{"compound": "Hg3Ga2O6", "space_group": "R-3c", "method": "DFT-PBEsol", "electron effective mass [electron masses]": 0.93}
{"compound": "Ag2BaCuIn", "space_group": "#107", "system": "ε = +3% along [001], all other strain components zero", "method": "PET-OMat-S (machine-learned potential)", "energy relative to the unstrained cell [meV/atom]": 3.450, "uniaxial stress, positive in tension [GPa]": 1.434}
{"compound": "C4H6N2S2Sn", "space_group": "#59", "method": "revM11", "computed band gap [eV]": 10.40}
{"compound": "AsSbSr2Zn", "space_group": "#36", "method": "DFT-HSE06", "volume [Å³ per atom]": 30.3}
{"compound": "As5B6Sb", "space_group": "#8", "method": "DFT-PBEsol", "volume [Å³ per atom]": 14.3}
{"compound": "Cu2O2Sr", "space_group": "#141", "system": "(100) plane strained biaxially by +2%, remaining dimensions unchanged", "method": "DFT-r2SCAN", "electron effective mass [electron masses]": 1.26}
{"compound": "β-beryllium oxide", "system": "(100) plane strained biaxially by +3%, remaining dimensions unchanged", "method": "Tersoff (force field)", "energy relative to the unstrained cell [meV/atom]": 21.77, "mean in-plane stress, positive in tension [GPa]": 13.54}
{"compound": "Ga5N4P", "space_group": "#119", "system": "(001) in-plane biaxial strain of +1%", "method": "DFT-r2SCAN", "density of states within about 0.2 eV of the Fermi level [states/eV per atom]": 0.032, "energy relative to the unstrained cell [meV/atom]": 1.689, "mean in-plane stress, positive in tension [GPa]": 2.154}
{"compound": "TiNi2Pt", "space_group": "P4/mmm", "system": "-3% biaxial strain in the (001) plane", "method": "optB88-vdW", "mean Fermi velocity [10⁵ m/s]": 3.098}
{"compound": "Cs2InSb", "space_group": "#11", "system": "+0.5% uniaxial strain parallel to [010]", "method": "DFT-HSE06", "volume [Å³ per atom]": 50.1}
{"compound": "Ba2SnTe3", "space_group": "#15", "system": "(001) in-plane biaxial strain of -1.5%", "method": "DFT-PBEsol", "volume [Å³ per atom]": 38.4}
{"compound": "Ge2SeTe", "system": "nanosheet", "method": "PET-OMAD-S (machine-learned potential)", "remark": "without LO-TO splitting", "highest zone-center phonon [cm⁻¹]": 218}
{"compound": "ZnSbP", "space_group": "P3m1", "method": "DFT-HSE06", "formation energy [eV per atom]": 0.14}
{"compound": "silicon diselenide", "space_group": "#14", "experimental value": "SiSe2 (Ibam): density = 3.65 g/cm³", "method": "HSE06+D3", "lattice constant a [Å]": 6.543, "lattice constant b [Å]": 17.13, "lattice constant c [Å]": 6.240, "density [g/cm³]": 3.610, "mean distance to the nearest neighbour [Å]": 2.275, "β of the conventional cell [°]": 101.9}
{"compound": "Ca4O5Sr", "space_group": "#12", "method": "rigid-ion Morse (force field)", "remark": "without LO-TO splitting", "highest zone-center phonon [cm⁻¹]": 531}
{"compound": "FePt6W", "space_group": "#123", "method": "DFT-PBEsol", "longitudinal speed of sound in a polycrystal [km/s]": 4.635, "transverse speed of sound in a polycrystal [km/s]": 2.357, "elastic Debye temperature [K]": 321.0}